Calculated properties

| Crystal | Space group | Case | Theory | Remark | Result |
|---|---|---|---|---|---|
| hexagonal SiC | P6$_{3}$mc | one Al atom replacing one C atom at the (5,3)-type triple Shockley SF on (0001), 4H polytype, Zhdanov notation read towards the Si face, charge state -1 | r2SCAN (VASP) | not checked against measurements; uncertain by about 0.01 eV from the potential step across the fault | energy change on moving the guest from a bulk cubic site on its lower-energy side of the polar fault to the site nearest the fault plane (negative if bound) 0.010 eV |
| cubic Cu | Fm-3m | Ag substituting for Cu at the unstable stacking fault for 1/6[11-2] slip on (111) | r²SCAN | not checked against measurements | ΔE$_{seg}$ (site adjacent to the fault plane, nearest position, negative = segregation favored) -0.070 eV; change in fault energy per 1% of sites, estimated for a dilute random solid solution -2.9 mJ/m² |